rock-salt ZrN in #225 by the RPA on the bulk modulus (on r2SCAN's orbitals) => B0 (RPA) 264 GPa; vs experiment: bulk modulus 248 GPa